Calculated properties

| Crystal | Symmetry | System | Functional | Result |
|---|---|---|---|---|
| BaCu2P2 | Cmme | arsenic on the phosphorus site (4-fold site), 1 in 12 | r²SCAN | lattice constant a 6.083 Å; lattice constant b 6.090 Å; lattice constant c 9.913 Å; mean distance from the doped site to its 4 nearest neighbours 2.496 Å; change in volume per atom 0.590 % |
| Pb4CdSTe4 | P-1 | - | r²SCAN | lattice constant a 4.478 Å; lattice constant b 4.479 Å; lattice constant c 18.43 Å |
| sulfur trioxide | P2_1/c | hydrogen on the oxygen site (site 1 of 3), 1 in 24 | r2SCAN+D3(BJ) | lattice constant a 6.284 Å; lattice constant b 4.072 Å; lattice constant c 8.871 Å; mean distance from the doped site to its 2 nearest neighbours 1.801 Å; change in volume per atom 2.703 % |
| Chevrel-phase Mo3Te4 | - | bromine on the tellurium site (3-fold site), 1 in 16 | r²SCAN | lattice constant a 10.39 Å; lattice constant c 11.86 Å; mean distance from the doped site to its 3 nearest neighbours 2.633 Å; change in volume per atom -0.356 % |
| Zr4SiC2P | P-6m2 | - | r²SCAN | lattice constant a 3.404 Å; lattice constant c 12.79 Å; density 5.795 g/cm³; mean distance to the nearest neighbour 2.444 Å; shortest distance between two atoms 2.337 Å |
| CdSnPAs | P1 | - | r²SCAN | lattice constant a 6.036 Å; lattice constant b 6.039 Å; lattice constant c 7.262 Å |
| Sr2Zn4Ga3Ge | C222 | - | r²SCAN | lattice constant a 6.139 Å; lattice constant b 6.141 Å; lattice constant c 10.75 Å |
| rock-salt gallium nitride | - | lithium on the gallium site, 1 in 27 | r²SCAN | lattice constant a 4.217 Å; mean distance from the doped site to its 6 nearest neighbours 2.198 Å; change in volume per atom -0.012 % |